First-principles data

P6$_3$/mmc Ti$_2$AlC(0001)/P6$_3$/mcm Hf$_5$Si$_3$(0001) was studied in r2SCAN+rVV10, where its work of separation equals 4.02 J m⁻², its minimum interfacial distance equals 2.64 angstrom and its contact potential difference Φ(Ti$_2$AlC) − Φ(Hf$_5$Si$_3$) equals 0.535 eV.
Pm$\bar{3}$m ErMg(100)/R$\bar{3}$m HgIn(01$\bar{1}$2) was studied in r2SCAN+rVV10, where its work of separation equals 2.52 J m⁻², its minimum interfacial distance equals 3.01 angstrom and its contact potential difference Φ(ErMg) − Φ(HgIn) equals -0.869 eV.
Within r2SCAN+rVV10, P4/mmm CoPt(101)/Im$\bar{3}$m W(111), lattice match 3 is found to have a work of separation of 4.25 J m⁻², a minimum interfacial distance of 2.52 angstrom and a contact potential difference Φ(CoPt) − Φ(W) of 1.01 eV.
P$\bar{3}$m1 CaMg$_2$N$_2$(10$\bar{1}$1)/Fm$\bar{3}$m CaO(100) was studied in r2SCAN+rVV10, where its work of separation equals 1.40 J m⁻², its minimum interfacial distance equals 2.02 angstrom and its interfacial dipole shift equals 0.642 eV.
a film of Ru(0001) on Li$_2$O(111) was studied in r2SCAN+rVV10 (remark: this method failed a lab check: a work of adhesion's change between two substrates), where its work of separation equals 0.680 J m⁻², its metal–substrate work of adhesion W$_a$ (not exceeding 2σ_metal) equals 0.683 J m⁻² and its Young–Dupré contact angle equals 142 °.
R-3m NaTlO2(10-14) on Fd-3m Ge(110) was studied in r2SCAN+rVV10, where its work of separation equals 1.70 J m⁻², its minimum interfacial distance equals 1.73 angstrom and its interfacial dipole shift equals -0.969 eV.
Fm$\bar{3}$m Pt(100)/Cmcm NiB(110), lattice match 3 was studied in r2SCAN+rVV10, where its work of separation equals 4.01 J m⁻², its minimum interfacial distance equals 2.18 angstrom and its contact potential difference Φ(Pt) − Φ(NiB) equals 0.983 eV.
P6$_3$/mmc Li$_3$P(0001)/C2/c YNbO$_4$(010) was studied in r2SCAN+rVV10, where its work of separation equals 0.578 J m⁻², its minimum interfacial distance equals 1.91 angstrom and its interfacial dipole shift equals -0.669 eV.
Within r2SCAN+rVV10, P212121 Rb2S5(001) on P42/mnm SnO2(100), fit 2 is found to have a work of separation of 0.413 J m⁻², a minimum interfacial distance of 2.68 angstrom and an interfacial dipole shift of -1.61 eV.
Cmce BaSiN$_2$(010)/I$\bar{4}$2d CuAlSe$_2$(110) was studied in r2SCAN+rVV10, where its work of separation equals 0.429 J m⁻², its minimum interfacial distance equals 3.39 angstrom and its interfacial dipole shift equals -2.29 eV.
Ia$\bar{3}$ La$_2$O$_3$(110)/P$\bar{4}$m2 InGaAs$_2$(100) [zincblende (110)], lattice match 2 was studied in r2SCAN+rVV10, where its work of separation equals 1.34 J m⁻², its minimum interfacial distance equals 1.88 angstrom and its interfacial dipole shift equals -2.77 eV.
Within r2SCAN+rVV10, P4/mmm FePd(001)/Fm$\bar{3}$m TaN(100) is found to have a work of separation of 3.05 J m⁻², a minimum interfacial distance of 1.98 angstrom and a contact potential difference Φ(FePd) − Φ(TaN) of 1.16 eV.